HSE06 on r2SCAN+rVV10 geometries run on slab model of the tetragonal Hf0.5Zr0.5O2 (112) surface (P42/nmc, free-standing, 8 cation layers), indices based on a 3.6 × 3.6 × 5.2 Å unit cell, alternating Hf/Zr layers, 1 substitution(s) of 2 F for one O per 37 Å² on each side (remark: not checked against measurements; it may have no barrier to the lower form; only metastable; the k-mesh can miss a band edge) finished: surface ionization potential on the side where the vacuum level lies higher = 9.44 eV, ionisation potential referenced to the lower of the two faces' vacuum levels = 9.20 eV, electron affinity Eea of the termination with the higher vacuum energy = 3.82 eV, electron affinity relative to the lower of the film's two vacuum levels = 3.58 eV, calculated VBM–CBM gap (counting any surface states) = 5.62 eV